Computed values

post-perovskite MgSiO3, -1% uniaxial strain along [010] by SCAN → calculated energy band gap 6.03 eV; vs experiment: unstrained MgSiO3 (enstatite, Pbca): band gap 8.8 eV (300 K, normal-incidence specular reflectance)
Ta3Nb3Mo2WMn3 in Imm2, orthorhombic by DFT (r2SCAN) → V/N 15.5 Å^3/atom
Ir3Ga2Al in P4/mmm, tetragonal by DFT-LDA → calculated energy band gap 0.00 eV
MgSe in P42/mnm, tetragonal by DFT (r2SCAN) → V/N 27.4 Å^3/atom
CaPdSi in P4/nmm, tetragonal by hybrid DFT (HSE06) → lowest optical phonon frequency at Γ (imaginary shown as negative) 92.74 cm⁻¹
Na3In3SeS5 in P31m, trigonal, at 0.5 GPa by hybrid DFT (HSE06) → V/N 21.5 Å^3/atom
V4Mo2N3 in C2, monoclinic by hybrid DFT (HSE06) → V/N 10.7 Å^3/atom
Ga2AlN3 in P3m1, trigonal, +3% uniaxial strain along [0001], other dimensions held by DFT (r2SCAN) → E(ε) − E(0) 12.59 meV atom⁻¹, applied uniaxial stress (σ > 0 for tension) 12.19 GPa